Calculated properties

Within PBEsol, Sn₄PbSiN₂ (space group P2/m) is found to have a ⟨d_NN⟩ (Sn site, 3-fold coordination) of 2.412 Å.